Calculated properties

## fcc Al(111)/rhombohedral TlBiS$_{2}$(10$\bar{1}$4) junction, coincidence cell 2
r2SCAN+rVV10 results
shortest interfacial contact distance: 2.41 Å
interfacial dipole shift: 0.320 eV

## F-43m InAs(110) on R3m GeTe(11-20)
r2SCAN+rVV10 results
work per unit area to separate the interface into two free surfaces: 0.857 J/m²
shortest interfacial contact distance: 2.65 Å
interfacial dipole shift: -0.271 eV

## lanthanum zirconate pyrochlore
an optimally tuned hybrid with spin-orbit coupling results
theoretical band gap: 6.19 eV

## β-Ga$_{1.75}$In$_{0.25}$O$_{3}$/β-In$_{0.25}$Al$_{0.75}$GaO$_{3}$ grown on β-Ga$_{2}$O$_{3}$(010)
a dielectric-dependent hybrid+SOC results
CBM of β-In0.25Al0.75GaO3 relative to β-Ga1.75In0.25O3: 0.732 eV
theoretical bandgap of β-Ga1.75In0.25O3: 4.85 eV
theoretical bandgap of β-In0.25Al0.75GaO3: 5.54 eV

## rhombohedral Bi$_{2}$Se$_{3}$(0001)/monoclinic NdCuS$_{2}$(001) junction
r2SCAN+rVV10 results
work per unit area to separate the interface into two free surfaces: 0.378 J/m²
shortest interfacial contact distance: 2.61 Å
interfacial dipole shift: 0.379 eV

## C2/m Ni3Sn4(20-1) on R-3m Bi2Se3(0001)
r2SCAN+rVV10 results
shortest interfacial contact distance: 2.39 Å
interfacial dipole shift: -0.318 eV

## monolayer PbO stacked on monolayer PtS$_{2}$
r2SCAN+rVV10 with HSE06 band edges results
CBM of PbO relative to PtS$_{2}$: 2.04 eV

## Pm-3m CoAl(100) on I4/mmm SrGa4(112)
r2SCAN+rVV10 results
work per unit area to separate the interface into two free surfaces: 4.28 J/m²
shortest interfacial contact distance: 2.38 Å
contact potential difference Φ(CoAl) − Φ(SrGa$_{4}$): 0.582 eV